Calculated properties

An O atom (neighbours In at 2.24 Å (which has 6 O), In at 2.28 Å (5 O), In at 2.32 Å (6 O), Zn at 2.32 Å (5 O), In at 2.38 Å (6 O)) in amorphous oxide with a metal composition of In:Ga:Zn = 3:1:1 (defect-free, melt-quenched sample 3, broadened by 1 eV, energy scale aligned to the experimental peak of ZnO) was studied in LAK with a full core hole on r²SCAN geometries (remark: such values missed their lab check; a learned potential made the glass), where its onset of the O K-edge absorption (where the cross-section reaches 0.25 Mb) equals 531.20 eV, its centroid of the O K-edge absorption (over 528 to 548 eV) equals 537.90 eV, its peak energy of the O K-edge absorption (1st of 2 peaks) equals 533.1 eV and its peak energy of the O K-edge absorption (2nd of 2 peaks) equals 538.7 eV.
Within LAK with a full core hole on r²SCAN geometries, an O atom (neighbours Zn at 1.96 Å (which has 4 O), Zn at 2.06 Å (5 O), Zn at 2.10 Å (5 O), In at 2.15 Å (6 O)) in amorphous oxide with a metal composition of In:Ga:Zn = 5:1:6 (defect-free, melt-quenched sample 1, broadened by 1 eV, energy scale aligned to the experimental peak of ZnO) (remark: such values missed their lab check; a learned potential made the glass) is found to have an onset of the O K-edge absorption (where the cross-section reaches 0.25 Mb) of 531.53 eV, a centroid of the O K-edge absorption (over 528 to 548 eV) of 538.49 eV, a peak energy of the O K-edge absorption (1st of 2 peaks) of 533.4 eV and a peak energy of the O K-edge absorption (2nd of 2 peaks) of 537.0 eV.